NaCl-type MgO with 1 Zn substituted for Mg per 16 formula units, stress-free, space group Im-3m, pseudocubic axes a ≤ b ≤ c by DFT (LDA) (remark: the same calculation in PBEsol on the r2SCAN+rVV10 structure missed its lab check) => optical permittivity along a 3.20, optical permittivity along b 3.20, optical permittivity along c 3.20